Crystal, Symmetry, Case, Theory, Aluminum-27 nuclear quadrupole coupling eQV_zz/h [MHz], Spin density integrated over the atom's Voronoi cell [electrons]
α-Al2O3, R-3c, "Ge on Al's site next to a vacancy of Al, charge -1, spin 1/2, about C1 symmetry, nucleus: Al with 6 O at 1.84 to 1.99 Å, 1.99 Å from the atom with the most spin", PBEsol on HSE06 geometries, 3.37, -0.004
AlN, -, "Al-site vacancy neighboring O on the N site, charge -1, spin 1/2, about C1 symmetry, nucleus: Al with 4 N at 1.86 to 1.89 Å, 1.86 Å from the atom with the most spin", DD-PBE0 on HSE06 geometries, 2.79, 0.001